Compound & Space group & Method & Atomic volume [A^3/atom] \\
\hline
CsRbNa2SeTe & P4mm & DFT-LDA & 32.8 \\